Within r²SCAN, Au (Fm-3m, cubic) (in tension along [111], other stresses relaxed) (remark: past the first instability in r2SCAN) is found to have a transverse strain (perpendicular to the load and to [1-10], at 7.5% tensile strain) of -2.4 %, a transverse strain (perpendicular to the load and to [1-10], at 10% tensile strain) of -3.0 %, a transverse strain (perpendicular to the load and to [1-10], at 12.5% tensile strain) of -3.5 %, a transverse strain (perpendicular to the load and to [1-10], at 15% tensile strain) of -4.0 %, a transverse strain (perpendicular to the load and to [1-10], at 16.7% tensile strain) of -4.2 % and a transverse strain (perpendicular to the load and to [1-10], at 17.5% tensile strain) of -4.3 %. An O atom (bonded to 2 Ga and 2 Zn; to 1 Ga and 2 Zn without the defect; 3.93 Å from the defect) at interstitial H (charge +1; as a hydroxyl; nearest metals Ga at 2.3 Å, Ga at 2.3 Å, Zn at 2.7 Å, In at 2.8 Å and Zn at 3.0 Å) in amorphous In-Ga-Zn-O (In:Ga:Zn = 2:1:2) was studied in r²SCAN (remark: not checked against measurements; a learned potential made the glass; without the cell's charged background, about 0.2 eV higher per unit of positive charge; with the core hole its sign may differ), where its initial-state O 1s binding-energy shift (relative to its element's mean in the defect-free film) equals 0.56 eV and its initial-state O 1s binding-energy shift (relative to the same atom without the defect) equals 0.88 eV.